When GaPN₂O (space group Cm) (+1.5% biaxial strain in the (001) plane) is calculated with PBEsol, the volume is 12.1 Å³/atom.